First-principles data

| compound | space group | functional | result |
|---|---|---|---|
| Ag2MgSr8 | C2/m, monoclinic | r2SCAN meta-GGA | average net Bader charge per Sr atom 0.91 e; average net Bader charge per Mg atom -2.39 e; average net Bader charge per Ag atom -2.44 e |
| NbPt12Y3 | P4/mmm, tetragonal | r2SCAN meta-GGA | average net Bader charge per Y atom 1.80 e; average net Bader charge per Nb atom 1.75 e; average net Bader charge per Pt atom -0.60 e |
| BeCu2GeSe4 | I-42m, tetragonal | r2SCAN meta-GGA | average net Bader charge per Cu atom 0.42 e; average net Bader charge per Be atom 1.63 e; average net Bader charge per Ge atom 0.97 e; average net Bader charge per Se atom -0.86 e |
| CCaI2N2Yb | Cm, monoclinic | r2SCAN+rVV10 | average net Bader charge per Ca atom 1.56 e; average net Bader charge per Yb atom 1.58 e; average net Bader charge per C atom 1.71 e; average net Bader charge per N atom -1.67 e; average net Bader charge per I atom -0.75 e |
| CaCl2-type O2Pt | - | r2SCAN meta-GGA | average net Bader charge per Pt atom 1.70 e; average net Bader charge per O atom -0.85 e |
| Y3PdAl3Sn2 | P-62m | r2SCAN meta-GGA | average net Bader charge per Y atom 1.57 e; average net Bader charge per Pd atom -2.56 e; average net Bader charge per Al atom 0.61 e; average net Bader charge per Sn atom -2.00 e |
| CrFeMn2 | P4/mmm, tetragonal | r2SCAN meta-GGA | average net Bader charge per Cr atom 0.23 e; average net Bader charge per Mn atom 0.11 e; average net Bader charge per Fe atom -0.45 e |
| AlGa2Y6 | Immm, orthorhombic | r2SCAN meta-GGA | average net Bader charge per Y atom 1.12 e; average net Bader charge per Ga atom -2.12 e; average net Bader charge per Al atom -2.48 e |